Calculated properties

CrMn7 in I4/mmm, no. 139 / r²SCAN (remark: doubtful) / D(E) averaged from about 0.2 eV below to about 0.2 eV above EF: 0.418 states/eV per atom / degree of spin polarisation around EF: 97.47 % / Hill-averaged shear modulus GH: 98.57 GPa / modulus of elasticity (Hill average): 232.9 GPa / elastic modulus C11: 263.5 GPa / elastic modulus C12: 30.41 GPa